Within r²SCAN, an O atom (bonded to 3 In and 1 Zn at 2.08 to 2.27 Å) in amorphous InGaZnO₄ with a low mass density of 4.75 g cm⁻³ (melt-quench model no. 3, without defects) (remark: such values missed their lab check; a learned potential made the glass) is found to have a quadrupole coupling C_Q of ¹⁷O of 1.86 MHz and a field-gradient asymmetry η of 0.74.